When BaMg2Ge2 (space group I4/mmm) is calculated with r2SCAN+rVV10, the compression modulus is 50 GPa.

We ran r²SCAN on CsCl-type RuTi and found that its compression modulus is 230 GPa.

We ran r2SCAN+rVV10 on SnPd15La16Sb32 (space group I-42m) and found that its compression modulus is 72 GPa.

We ran r²SCAN on CuRb2F5 (space group Pnma) and found that its compression modulus is 39 GPa.